Compound; Symmetry; Functional; Remark; Result
ZnGeP₂(110) [I4̄2d]/GaP(110) [F4̄3m]; -; r2SCAN+rVV10 with HSE06 band edges; -; "valence offset (film less substrate) 0.104 eV; conduction offset (film less substrate) -0.241 eV"
P63/mmc Nd(0001) on R-3m ScAlCO(11-20); -; r2SCAN+rVV10 with HSE06 band edges; "this method failed a lab check: a barrier's change between two metals on one substrate; 4f levels left out"; "electron barrier 0.406 eV; hole barrier 0.763 eV"
VN(100) [Fm3̄m]/BiOI(001) [P4/nmm]; -; r2SCAN+rVV10; -; "shortest distance across 3.13 Å; interface dipole -0.495 eV"
hexagonal AlCuY; No. 189; r²SCAN; -; volume 19.0 Å³ per atom